Computed values

Within TASK, interstitial H in the near-interface region of the HfO2/In-terminated InAs(001) system (7.1 Å into the InAs from interface 2, the lower cation-terminated (001) face of InAs against HfO2, bonded to 1 As at charge +1, bonded to 1 In at charge -1) (remark: one site in one model; one charge is only metastable; its depth differs with its charge; the same calculation in HSE06 missed its lab check) is found to have a defect transition level (+1/0) above EV of InAs of 1.36 eV and a defect transition level (+1/-1) above EV of InAs of 0.79 eV.

Within HISS, interstitial H in the near-interface region of the Al2O3/In-terminated InAs(001) system (4.5 Å into the amorphous Al2O3 from interface 2, the lower cation-terminated (001) face of InAs against Al2O3, bonded to 1 O at charge +1, bonded to 2 Al at charge -1) (remark: one site in one model; one charge is only metastable; includes a wider rearrangement of the stack; not converged with the cell's size; its depth differs with its charge; the same calculation in HSE06 missed its lab check) is found to have a defect transition level (+1/-1) above EV of InAs of 2.15 eV.